Simulation summary

O-precovered W(110) (θ = 0.5 ML, threefold hollows, 2×1 structure), reaction MoCl5 → MoCl4* + Cl* at a full inhibitor layer of butanethiol (bound by BuSH → C4H9S* + ½ H2; 5.3 per nm²), less one molecule per cell,, 1.70 nm² cell by r2SCAN+rVV10 (remark: not checked against measurements; an unconfirmed saddle; the adsorbed precursor is ionized, so this holds only at about one per cell; the reference layer relaxed to a lower form) → transition-state energy relative to the adsorbed state 0.74 eV
O-precovered Mo(110) (θ = 0.5 ML, threefold hollows, 2×1 structure), reaction Hf(NMe2)4 → C8H23HfN4* + H* (by C-H scission, on the surface's metal atoms; Hf(NMe2)4 = tetrakis(dimethylamido)hafnium) at a full inhibitor layer of aniline (bound by aniline → C6H6N* + ½ H2; 3.9 per nm²), less one molecule per cell,, 1.82 nm² cell, gas at 10 Pa by transition-state theory on optB88-vdW//r2SCAN+rVV10 (remark: not checked against measurements; assumes that the H is carried off; with estimated vibrations) → common logarithm of the net per-site reaction rate in s⁻¹ at 150 °C, competition from other reactions ignored -2.1, common logarithm of the net per-site reaction rate in s⁻¹ at 250 °C, competition from other reactions ignored -3.2, common logarithm of the net per-site reaction rate in s⁻¹ at 350 °C, competition from other reactions ignored -3.8
amorphous HfO2 with 6.7 F per nm², reaction [C6H7N]* + HfCl4 → [C6H7N]·HfCl4 at a full inhibitor layer of aniline (bound by aniline → aniline*; 3.3 per nm²), 1.19 nm² cell by HSE06-D3(BJ)//r2SCAN+rVV10 (remark: not checked against measurements; one patch of a glass that a learned potential made; the slab has a lower form) → final-state energy with products adsorbed, relative to reactants at infinite separation -0.54 eV, energy of the separated products relative to the separated reactants 0.87 eV
Co(0001), with a full layer of H in fcc hollows, reaction Ru(tmm)(CO)3 → Ru(tmm)(CO)2* + CO* (Ru(tmm)(CO)3 = tricarbonyl(trimethylenemethane)ruthenium), 0.84 nm² cell, gas at 10 Pa by transition-state theory on optB88-vdW//r2SCAN+rVV10 (remark: r2SCAN+rVV10 missed its lab check on sticking probabilities; a lower path may exist; another reaction may be faster) → Arrhenius activation energy of the reaction from the adsorbed state at 250 °C 2.08 eV, log10 of the forward rate constant from the adsorbed state (s⁻¹) at 250 °C -8.9, log10 of the reverse rate constant in s⁻¹ at 250 °C -1.4, log10 of the site-normalized forward reaction rate in s⁻¹ at 250 °C, treating the reaction as irreversible -16.9
native-oxide model for ruthenium consisting of a disordered RuO2 layer on Ru(0001) with 3.8 OH per square nanometre, reaction Hf(NMe2)4 → C8H23HfN4* + H* (by C-H scission; Hf(NMe2)4 = tetrakis(dimethylamido)hafnium) at a full inhibitor layer of butanethiol (bound by BuSH + OH* → C4H9S* + H2O; 3.8 per nm²), less one molecule per cell,, 1.57 nm² cell, gas at 10 Pa by transition-state theory on r2SCAN+rVV10 (remark: not checked against measurements; an unconfirmed saddle; its electronic state is in doubt; one patch of a glass that a learned potential made; the product can fall back, so it assumes a further step that takes 1 s; the reference layer relaxed to a lower form; with estimated vibrations) → common logarithm of the net per-site reaction rate in s⁻¹ at 150 °C, competition from other reactions ignored -13.1, common logarithm of the net per-site reaction rate in s⁻¹ at 250 °C, competition from other reactions ignored -14.1, common logarithm of the net per-site reaction rate in s⁻¹ at 350 °C, competition from other reactions ignored -14.7
Pt(111) (clean surface), reaction [C2H3O2]* + MoO2Cl2 → Cl* + [C2H3O2]MoO2Cl* at a full inhibitor layer of acetic acid (bound by AcOH → C2H3O2* + ½ H2; 7.2 per nm²), 1.67 nm² cell, gas at 10 Pa by transition-state theory on optB88-vdW//r2SCAN+rVV10 (remark: not checked against measurements; with estimated vibrations) → log10 of the forward rate constant from the adsorbed state (s⁻¹) at 400 °C 0.0
amorphous SiO2 with 4.1 Si-CH3 groups/nm², bis(cyclopentadienyl)ruthenium adsorbed, 1.45 nm² cell by r2SCAN+rVV10 (remark: one patch of a glass that a learned potential made; the slab may have a lower form) → nearest-neighbor distance from the molecule's H to surface O 2.50 Å, net Bader charge of the adsorbed molecule 0.01 e
hydroxylated wurtzite ZnO(0001), with 5.6 bridging OH per nm², reaction O-[C3H9Si]* + Ru(EtCp)2 → O-Ru(EtCp)* + [C3H9Si]EtCp (Ru(EtCp)2 = bis(ethylcyclopentadienyl)ruthenium) at a full inhibitor layer of (dimethylamino)trimethylsilane (bound by SiMe3(NMe2) + H* → SiC3H9* + C2H7N; 2.8 per nm²), less one molecule per cell,, 1.44 nm² cell, gas at 10 Pa by transition-state theory on rev-vdW-DF2//r2SCAN+rVV10 (remark: not checked against measurements; from a constrained structure, not a true saddle; the final products' energy is unknown; the polar slab has an unscreened field; with estimated vibrations) → common logarithm of the net per-site reaction rate in s⁻¹ at 150 °C, competition from other reactions ignored -49.7, common logarithm of the net per-site reaction rate in s⁻¹ at 250 °C, competition from other reactions ignored -40.5, common logarithm of the net per-site reaction rate in s⁻¹ at 350 °C, competition from other reactions ignored -34.2